formula & symmetry & case & functional & remark & result \\
\hline
Y4Al2O9 & P21/c & Al vacancy, site 4e at 0.09 0.68 0.38 & r²SCAN with HSE06 band edges & - & (2+/3+) charge transition level above the VBM 0.57 eV; (2+/3+) charge transition level below the CBM 5.56 eV; (+/2+) charge transition level above the VBM 1.30 eV; (+/2+) charge transition level below the CBM 4.82 eV; (0/+) charge transition level above the VBM 1.72 eV; (0/+) charge transition level below the CBM 4.41 eV \\
Sc$_2$Se$_3$ & C2/m & fluorine substituting for selenium, atomic position 4i: 0.26, 0, 0.75 & HSE & - & (0/+) charge transition level above the VBM 1.39 eV; (0/+) charge transition level below the CBM 0.01 eV \\
VRuAs & F-43m & O on As's site & r²SCAN with HSE06 band edges & - & (0/+) charge transition level above the VBM 0.32 eV; (0/+) charge transition level below the CBM 0.84 eV; (-/0) charge transition level above the VBM 0.52 eV; (-/0) charge transition level below the CBM 0.64 eV \\
AlSnSbO6 & P-31c & Al vacancy & r²SCAN with HSE06 band edges & further charges may be stable & (3-/2-) charge transition level above the VBM 2.52 eV; (3-/2-) charge transition level below the CBM 1.04 eV \\